DFT results

adsorbate-free Cu(111) against non-crystalline Si₃N₄ with 4.3 NH₂ and 4.3 NH per square nanometre, initial uptake of HfCl4 after the inhibitor pivalic acid (100 Pa; a layer with a one-molecule gap in each cell wherever it stays), precursor gas at 10 Pa by transition-state theory on optB88-vdW//r2SCAN+rVV10 (no better than guessing on published processes) (remark: r2SCAN+rVV10 missed its lab check on sticking probabilities; first steps on ideal surfaces, not a film's selectivity; one patch of a glass that a learned potential made; the limits are for a further step that takes 1 s or no time; the slab has a lower form; this approach missed its lab check on selectivity; uptake on Cu(111) is rough; uptake on Si3N4 is rough) → lower limit of log_10[R_uptake(Cu(111))/R_uptake(Si₃N₄)] at 150 °C 0.0, lower limit of log_10[R_uptake(Cu(111))/R_uptake(Si₃N₄)] at 350 °C 7.3, upper limit of the common logarithm of the uptake rate on Cu(111) divided by that on Si₃N₄, 150 °C 11.7, upper limit of the common logarithm of the uptake rate on Cu(111) divided by that on Si₃N₄, 350 °C 9.7